{"compound": "Pt9AlSn2", "space_group": "P4/mmm", "method": "MACE-MPA-0 (machine-learned potential)", "volume [Å³ per atom]": 16.2}